monoclinic Sr2FeF7 [P21/c]; DFT-HSE06; calculated band-gap energy: 5.44 eV
orthorhombic SrMn5As3 [Cmcm]; DFT-r2SCAN; calculated band-gap energy: 0.00 eV